DFT results

Formula; Space group; System; Method; Remark; Result
wurtzite GaN; P6_3mc, #186; (In_{Ga}–V_{Ga}) defect complex, charge -2, spin 1/2, about Cs symmetry, nucleus: N with 4 Ga at 1.94 to 1.97 Å, 2.96 Å from the atom with the most spin, mean of 2 alike; PBEsol on HSE06 geometries; -; "isotropic part of the nitrogen-14 hyperfine tensor 3.60 MHz; nitrogen-14 anisotropic hyperfine parameter (A∥ − a)/2 2.05 MHz; ¹⁴N nuclear quadrupole coupling constant 0.18 MHz; Voronoi spin population of the atom 0.038 electrons"
second intermediate in the aqueous cleavage of the B-N bond of B(NH2)2-NHB(NH2)2 (a cluster model of boron nitride) by water (helped by H3PO4); -; "3 further explicit waters, etchant at 1 mol/L, associative path; at this point: adduct"; B3LYP-D4/C-PCM; -; "d(B–N) for the bond to the leaving group 1.508 Å; d(B–O) of the new bond 1.431 Å; angle between the newly formed bond and the leaving-group bond 117 °"
clean wurtzite ZnO(10-10); -; "O atom (in C5H7O2; bonded to C, and to Zn of the surface; one of 2 alike) of reacted acetylacetone (enol) (split into C5H7O2 (on Zn) and H (on O)), coverage 0.75 per nm²"; r2SCAN ΔSCF on r2SCAN+rVV10 geometries; other products may be lower; "O 1s BE (vs. E_vac of the adsorbate-free surface, one-point calibration to experiment) 536.89 eV; XPS chemical shift of O 1s from the substrate component 1.42 eV; O 1s initial-state shift vs. the substrate line 0.70 eV; screening component of the substrate-referenced oxygen 1s binding-energy shift 0.72 eV"
β-Si3N4(0001) functionalized with 6.0 NH2 and 6.0 NH per square nanometer; -; "reaction N-TaCl4* + N2H4 → N-TaCl3(NHNH2)* + HCl (co-reactant's ligand exchange; following N-H* + TaCl5 → N-TaCl4* + HCl; the grafted Ta is bonded to one N of the surface; one surface proton has also moved), 1.50 nm² cell"; r2SCAN+rVV10; not checked against measurements; "reactant adsorption energy (negative if bound) -1.03 eV; overall reaction energy at the most favourable site found (isolated reactants → isolated products) 0.47 eV"
ZrO2:(Sr,Nb) in the polar Pca2₁ phase, on 6.25% and 12.5% of cation sites respectively; -; stress-free, one quasi-random Zr26Nb4Sr2O64 cell; DFT-r2SCAN; -; "average clamped static dielectric constant 31.9; ε_a at fixed strain (static, long axis) 23.6; ε_22(0), electronic plus ionic, at fixed strain 36.2; static dielectric constant parallel to the polarization axis c at constant strain 35.8"
In-Zn-O in the amorphous phase (In:Zn at. ratio 1:5); -; O atom (bonded to 4 Zn at 1.94 to 2.00 Å) (the highest in coupling of 3 such), defect-free, quenched sample 3; DFT-r2SCAN; "such values missed their lab check; a learned potential made the glass"; "¹⁷O quadrupole coupling C_Q (eQV_zz/h) 2.87 MHz; η (EFG) 0.47"
gas-phase reaction TaH2Cl3 + H2 → TaH3Cl2 + HCl; -; -; r2SCAN-D4//ωB97X-D3(BJ); the same calculation in ωB97M-V missed its lab check on transition metals' reaction enthalpies; enthalpy change from reactants to products at 298 K 153.2 kJ/mol
bare Ta(110); -; ordered monolayer of the amine C10H6F17N (R-NH2 → RNH2*, R = 1H,1H,2H,2H-perfluorodecyl), 2.61 molecules per nm², 1 per cell; rev-vdW-DF2; "this kind of calculation missed its lab check; such tilts were far too large"; chain tilt θ_t away from the perpendicular to the surface 50 °